r2SCAN meta-GGA run on cubic Rb3Bi (Fm-3m), (110) surface, 9.5 Å film finished: electron affinity (EA) = 2.5 eV
DFT (PBEsol) run on TlNa2PO4 (I-42m), (100) surface plane, thickness t = 5.6 Å finished: electron affinity (EA) = 2.3 eV
HSE12s run on MgCdTe2 (Pmc21), (110) surface, 11.9 Å film finished: electron affinity (EA) = 3.4 eV
HLE16 run on Ga3Al3Sb2PAs3 (Cm), (010) surface, 18.4 Å film finished: electron affinity (EA) = 4.6 eV
r2SCAN+D3(BJ) run on SnIn2TeO8 (Cmmm), (010) surface plane, thickness t = 10.5 Å finished: electron affinity (EA) = 6.0 eV
HISS run on YSrSe2F (P4/nmm), (100) surface plane, thickness t = 6.1 Å finished: electron affinity (EA) = 4.8 eV
r2SCAN meta-GGA run on Bi2S2Se (Immm), (010) surface plane, thickness t = 13.8 Å finished: electron affinity (EA) = 4.3 eV
optB88-vdW run on NaPSe3 (C2/m), (010) surface plane, thickness t = 15.3 Å finished: electron affinity (EA) = 3.2 eV
r2SCAN+D3(BJ) run on MoNbS3Se (Cm), nanosheet, thickness 1 layer finished: electron affinity (EA) = 5.8 eV
HSE06 hybrid DFT run on MgSe2 (C2/m), (010) surface, 8.9 Å film finished: electron affinity (EA) = 4.6 eV
DFT-LDA run on Al4PAs2Sb (I-42m), (100) surface, 5.7 Å film finished: electron affinity (EA) = 5.2 eV
r2SCAN meta-GGA run on SnTi2Ca2O8 (C2/m), (100) surface plane, thickness t = 10.4 Å finished: electron affinity (EA) = 0.6 eV
HSEsol+SOC run on Ga2STe2 (Imm2), (100) surface plane, thickness t = 8.2 Å finished: electron affinity (EA) = 3.8 eV
sX-LDA run on InCdCsP2 (C2/m), (100) surface plane, thickness t = 20.5 Å finished: electron affinity (EA) = 3.0 eV
DFT-LDA run on KAsF6 (C2/m), (001) surface plane, thickness t = 12.6 Å finished: electron affinity (EA) = 4.3 eV
PBEsol+D3(BJ) run on Mg3N2 (R-3c), (11-20) surface plane, thickness t = 10.8 Å finished: electron affinity (EA) = 2.4 eV
r2SCAN meta-GGA run on ordered LiTe0.5S1.5 (P21/c), (001) surface plane, thickness t = 7.7 Å finished: electron affinity (EA) = 4.3 eV
DFT (PBEsol) run on Zn2GaNO2 (Cmc21), (100) surface, 4.8 Å film finished: electron affinity (EA) = 3.8 eV
DFT-LDA run on Rb2TeCl6 (I4/m), (101) surface plane, thickness t = 11.8 Å finished: electron affinity (EA) = 3.8 eV
vdW-DF3-opt1 run on ordered Ga0.5Al0.5Se0.5S0.5 (P3m1), nanosheet, thickness of 4 layers (remark: doubtful) finished: electron affinity (EA) = 3.6 eV
r2SCAN meta-GGA run on YKO2 (P63/mmc), (11-20) surface plane, thickness t = 6.9 Å finished: electron affinity (EA) = 0.8 eV
HSE06 hybrid DFT run on KLiS (P4/nmm), (100) surface, 12.8 Å film finished: electron affinity (EA) = 1.3 eV
r2SCAN meta-GGA run on In4TlI5 (Immm), (100) surface plane, thickness t = 7.2 Å finished: electron affinity (EA) = 3.4 eV
optB88-vdW run on Al2BaS4, thin film exposing the (100) face, ca. 8 Å thick, in the ordered crystal's own setting, outermost S sites occupied by Se finished: electron affinity (EA) = 3.2 eV